Task: estimate the HSE06 result for BaSrH2Br4 (space group Pm) (remark: doubtful: it includes the strain energy of another functional's geometry).
Answer: E$_{mix}$ (ref. BaHBr$_2$ and SrHBr$_2$, both Pm) -0.728 meV per atom